Compound & Functional & Minimum bond length from adsorbed-species carbon to surface ruthenium [angstrom] & Longest carbon-carbon bond length in the adsorbate [angstrom] & C–H bond length in the adsorbate [angstrom] \\
\hline
adsorbed CH3C(C)CHC on Ru(0001) & rev-vdW-DF2 & 2.01 & 1.50 & 1.10 \\